low-cristobalite SiO$_2$(101) carrying 4.9 single (Q³) SiOH groups per 100 Å², reaction Al-O-H* + Zr(NMe2)4 → Al-O-Zr(NMe2)3* + HNMe2 (next cycle's ligand exchange; following O-H* + AlMe3 → O-AlMe2* + CH4 and then O-AlMe2* + H2O → O-AlMe(OH)* + CH4 and then O-AlMe(OH)* + H2O → O-Al(OH)2* + CH4; the grafted Al is bonded to one O and one OH of the surface), 1.63 nm² surface cell; r2SCAN+rVV10 (remark: not checked against measurements; includes a rearrangement of the surface; the starting surface has a lower form); reactant adsorption energy (negative if bound) -2.27 eV
clean Si0.5Ge0.5(001)-2×1, strained to the lattice of Si (−2.0%), reaction Si2H6(g) → Si2H5* + H* (dissociative adsorption; Si2H5 goes to the Ge atom and H to the Si atom) at the two atoms of one dimer (bare Si and bare Ge), 2.36 nm² cell; RPBE//r2SCAN+rVV10 (remark: not checked against measurements; one random arrangement of the alloy); adsorption energy before reaction (negative if bound) 0.09 eV; energy change on going from the separated reactants to the product -1.09 eV
Cl-Ge(100) surface (2×1, 1 Cl on each dimer atom), etch step (*Ge)2GeCl2 + HF(g) → (*Ge)GeCl2F + *GeH (HF breaking the Ge-Ge back bond; once the site has reacted with 1 Cl2), 1.28 nm² supercell; r2SCAN+rVV10 (remark: not checked against measurements; includes the strain of a crowded layer); reactant adsorption energy (negative if bound) -0.39 eV; E$_{rxn}$ (product minus isolated reactants) -0.81 eV
β-Si$_3$N$_4$(0001) with surface group densities of 6.0 nm⁻² for NH$_2$ and 6.0 nm⁻² for NH, etch step (*N)SiF3 + PF3(g) → *N(PF2) + SiF4(g) (PF3 breaking the last Si-N back bond; once the site has reacted with 2 HF), 1.50 nm² supercell; rev-vdW-DF2//r2SCAN+rVV10 (remark: not checked against measurements); reactant adsorption energy (negative if bound) -0.28 eV; reaction energy from separated reactants to separated products 0.04 eV; overall reaction energy at the best site identified (reactants and products both separated) -0.16 eV; adsorbed product complex energy with respect to the isolated reactants -0.13 eV
bare (0001) surface of α-Al$_2$O$_3$, etch step Cl2(g) → Cl (on 1 Al) + Cl (on 1 O), with the surface's O-Al formed (Cl2 breaking its Cl-Cl bond), surface unit cell of 1.37 nm²; HSE06-D3(BJ)//r2SCAN+rVV10 (remark: not checked against measurements); adsorption energy before reaction (negative if bound) -0.57 eV; energy change from the separated reactants to the product -0.97 eV
monolayer MoS2, with one top S in 16 missing, reaction WF6 → WF5* + F* (dissociative adsorption), surface cell area 1.40 nm²; rev-vdW-DF2//r2SCAN+rVV10 (remark: not checked against measurements); adsorption energy before reaction (negative if bound) -0.26 eV; energy change on going from the separated reactants to the product 0.65 eV
Si(111), with one H on each top Si atom, reaction Si-H* + Ta(NMe2)5 → Si-Ta(NMe2)4* + HNMe2 (ligand exchange on a hydrogen-ended surface), 1.15 nm² cell; r2SCAN+rVV10 (remark: not checked against measurements); reactant adsorption energy (negative if bound) -0.60 eV; reaction energy from separated reactants to separated products 0.61 eV; energy of the separated products relative to the separated reactants for the best site identified 0.53 eV; reaction energy ΔE from non-interacting reactants to adsorbed products, desorption not included 0.16 eV; energy change on desorption of the product molecule (adsorbed → gas) 0.45 eV
clean (10-10)-oriented slab of wurtzite ZnO, ligand transfer O* + TaF5 → O-TaF4* + F*, which hands F to a top Zn atom (originally bonded to 3 O), surface unit cell of 1.34 nm²; ωB97M-V//r2SCAN+rVV10 (remark: not checked against measurements); adsorption energy before reaction (negative if bound) -3.26 eV; energy change from the separated reactants to the product -2.23 eV; energy change of reaction from isolated reactants to product, best site found -2.79 eV
otherwise H-covered InN(0001), reaction H2O(g) + C2H5* → OH* + C2H6(g) (exchange with a surface group; the molecule's H atom bonds to the surface group's C atom, and the rest of the molecule stays on the surface) at a surface In atom, H on three top atoms in four, a neighbouring In bears H, 1.30 nm² cell; rev-vdW-DF2//r2SCAN+rVV10 (remark: not checked against measurements); adsorption energy before reaction (negative if bound) -0.96 eV; reaction energy from separated reactants to separated products -0.79 eV; product-complex energy relative to the separated reactants (products adsorbed, not yet desorbed) -1.03 eV; energy needed to release the adsorbed product into the gas phase 0.24 eV
hydroxylated anatase TiO2(001), with 4.7 terminal OH per nm², reaction O-H* + TiF4 → O-TiF3* + HF (first ligand exchange), 1.28 nm² cell; rev-vdW-DF2//r2SCAN+rVV10 (remark: not checked against measurements); adsorption energy before reaction (negative if bound) -0.75 eV; reaction energy from separated reactants to separated products -0.08 eV; ΔE$_{rxn}$ from the separated reactants to the separated products, at the most favourable site found -0.15 eV; product-complex energy relative to the separated reactants (products adsorbed, not yet desorbed) -0.47 eV; energy needed to release the adsorbed product into the gas phase 0.39 eV
clean GaN(10-10), strained by +1.5% in its plane, reaction NH3(g) → NH2* + H* (dissociative adsorption; NH2 goes to the Ga atom and H to the N atom) at two bonded surface atoms (bare Ga and bare N), 1.35 nm² cell; HSE06-D3(BJ)//r2SCAN+rVV10 (remark: not checked against measurements); adsorption energy before reaction (negative if bound) -1.59 eV; energy change on going from the separated reactants to the product -1.99 eV
hydroxylated m-HfO$_2$(-111) (2.3 terminal OH nm⁻², 2.3 bridging OH nm⁻²), reaction O-H* + BCl3 → O-BCl2* + HCl (first ligand exchange), 1.31 nm² surface cell; RPBE//r2SCAN+rVV10 (remark: not checked against measurements; includes a rearrangement of the surface; other bonds change too); reactant adsorption energy (negative if bound) -0.84 eV
clean GaP(110), etch step *Ga + *PH2 + HF(g) → *Ga-F + PH3(g) (HF turning PH2 into PH3; once the site has reacted with 2 HF), 1.25 nm² supercell; rev-vdW-DF2//r2SCAN+rVV10 (remark: not checked against measurements); reactant adsorption energy (negative if bound) -0.60 eV; reaction energy from separated reactants to separated products 0.36 eV; overall reaction energy at the best site identified (reactants and products both separated) 0.14 eV; adsorbed product complex energy with respect to the isolated reactants -0.56 eV
bare Ag(111), etch step CH3F(g) → CH3 (on 2 Ag) + F (on 3 Ag) (CH3F breaking its C-F bond), 1.15 nm² cell; rev-vdW-DF2//r2SCAN+rVV10 (remark: not checked against measurements); adsorption energy before reaction (negative if bound) -0.16 eV; energy change from the separated reactants to the product 0.36 eV
bare (0001) surface of hexagonal La$_2$O$_3$, ligand transfer O* + SOCl2 → O-SOCl* + Cl*, which hands Cl to a top La atom (originally bonded to 6 O), surface unit cell of 1.20 nm²; HSE06-D3(BJ)//r2SCAN+rVV10 (remark: not checked against measurements); adsorption energy before reaction (negative if bound) -1.18 eV; energy change from the separated reactants to the product -2.82 eV
hydroxylated bixbyite Y$_2$O$_3$(111) surface with a bridging OH density of 3.1 nm⁻², reaction O-H* + TiCl4 → O-TiCl3* + HCl (first ligand exchange), surface cell area 1.94 nm²; ωB97M-V//r2SCAN+rVV10 (remark: not checked against measurements); adsorption energy before reaction (negative if bound) -3.29 eV; ΔE$_{rxn}$ from the separated reactants to the separated products, at the most favourable site found -2.14 eV; product-complex energy relative to the separated reactants (products adsorbed, not yet desorbed) -2.46 eV
otherwise H-passivated Ge(001)-2×1 surface, reaction Si3H8(g) → Si2H5* + SiH3* (dissociative adsorption; Si2H5 goes to the Ge atom and SiH3 to the Sn atom) at neighbouring atoms of two dimers in one row (bare Ge and bare Sn), surface cell area 2.56 nm²; rev-vdW-DF2//r2SCAN+rVV10 (remark: not checked against measurements); adsorption energy before reaction (negative if bound) -0.56 eV; energy change on going from the separated reactants to the product -1.58 eV